Calculated properties

With r2SCAN+rVV10, we obtain for RbNaCrO4 (Cmcm) a net moment of 0.0 μB/atom.
With DFT (r2SCAN), we obtain for Li2CaZn (Fm-3m) a density of 2.36 g/cm³, an energy above competing phases of 99 meV/atom, a cohesive energy of 1.71 eV/atom and a states at Fermi level of 0.79 per eV per atom.